compound	symmetry	case	theory	remark	result
Hf4ZnC2Sb	P-6m2	Ta substituting for Hf (site 1 of 2), 1 in 16	PBEsol	-	density of states within about 0.4 eV of the Fermi energy 0.477 states/eV per atom
tetragonal Ca2AgZn4Ge3	P-4m2	-	LDA	-	density of states within about 0.4 eV of the Fermi energy 0.267 states/eV per atom
Ti3C2Si MAX phase	-	point defect La_Ti (6-fold site), 16.7% La-doped	mBEEF	-	density of states within about 0.4 eV of the Fermi energy 0.260 states/eV per atom
tetragonal CaLa4Se5	I4/m	-	r2SCAN	-	density of states within about 0.4 eV of the Fermi energy 0.509 states/eV per atom
monoclinic Hf5ZrIr4Cu2	C2/m	-	PBEsol	doubtful: it relaxed to a cell whose proportions differ from the given one's by over 8%	density of states within about 0.4 eV of the Fermi energy 0.620 states/eV per atom; mixing energy relative to Zr3Ir2Cu and Hf3Ir2Cu in the Cmmm structure -2.937 meV atom⁻¹
VMoSb4	Cm	As substituting for Sb (next to 2 Mo, 3 Sb and 1 V), 1 in 24	N12	-	density of states within about 0.4 eV of the Fermi energy 0.506 states/eV per atom
tetragonal Ti2Ag	I4/mmm	point defect Y_Ag, 1/9 substitution	r2SCAN+SOC	-	density of states within about 0.4 eV of the Fermi energy 0.862 states/eV per atom
trigonal Sc9Ga3O2	P-3m1	-	HSE06	-	density of states within about 0.4 eV of the Fermi energy 0.715 states/eV per atom
MgRuNiGa	F-43m	neutral Ni vacancy, 32-atom cell	OFR2	-	density of states within about 0.4 eV of the Fermi energy 0.493 states/eV per atom
orthorhombic Cu4In3Sn	Pmm2	neutral point defect V_Cu (next to 2 Cu, 3 In and 4 Sn), calculated in a cell of 32 atoms	HSE06	-	density of states within about 0.4 eV of the Fermi energy 0.281 states/eV per atom
monoclinic Ba3Au3Ag2	P2_1/m	point defect In_Ag, 1/8 substitution	r2SCAN+SOC	-	density of states within about 0.4 eV of the Fermi energy 0.491 states/eV per atom
monoclinic AsS	C2/m	-	r2SCAN+D3(BJ)	doubtful: it relaxed to a cell whose proportions differ from the given one's by over 8%	density of states within about 0.4 eV of the Fermi energy 0.040 states/eV per atom